First-principles data

According to r2SCAN-L, the (001) surface of CaAlF6 in Fm-3m (4.0 Å film) (remark: doubtful: it includes the strain energy of another functional's geometry) has a surface energy γ of 0.4 J/m².
According to DFT-HSE06, Zn5MgO6 in No. 115 has a calculated largest spacing between adjacent energy levels near the Fermi level of 2.702 eV and a calculated energy gap between occupied and unoccupied states of 2.702 eV.
At the DFT-HSE06 level, SnCs2Br2Cl2I2 in No. 69 shows a CBM effective mass of 0.45 m0.
At the TASK level, a two-dimensional crystal of Bi2BaO4 in No. 12 (layer count 2) shows a CBM depth below vacuum of 0.6 eV.
At the HSE12 level, BiSc2LiO6 in No. 146 shows a calculated largest spacing between adjacent energy levels near the Fermi level of 4.174 eV and a calculated energy gap between occupied and unoccupied states of 4.174 eV.
At the DFT (LDA) level, GaFeV2(110) in No. 40 (9.3-Å-thick slab) shows a WF of 4.6 eV.
According to DFT-HSE06, a neutral N interstitial in TiAl7 in P2/m (32-atom cell) has a density of electronic states g(E) within roughly 0.4 eV on either side of the Fermi level of 0.372 states/eV per atom.
According to DFT-PBEsol, Pb incorporated on the As sublattice in Nb5TaAsP5 in No. 1 (site fraction 1/4) has a substitution energy of 3.6 eV.
At the DFT-r2SCAN level, C40 tantalum digermanide(0001) (6.7-Å-thick slab) shows a surface energy γ of 1.9 J/m².
At the DFT-PBEsol level, Ga2LaSr in No. 11 (remark: without LO-TO splitting) shows a highest phonon wavenumber at q = 0 (without LO–TO splitting) of 187 cm^-1.
At the DFT-PBEsol level, In3Ga9Al12Ge2As22 in P1 (close pair) (remark: doubtful: the reference from which the result counts may be unsound) shows a binding energy Eb of the defect pair (negative for attraction) of -0.348 eV.
According to DFT-r2SCAN, InWO4 in No. 14 has a density of electronic states g(E) within roughly 0.4 eV on either side of the Fermi level of 0.398 states/eV per atom.